Within hybrid DFT (HSE06), MgZnO2 in P4/mmm (remark: doubtful: it includes the strain energy of another functional's geometry) is found to have an enthalpy of mixing ΔH$_{mix}$ from the Fm$\bar{3}$m end members MgO and ZnO of -3.039 meV atom⁻¹.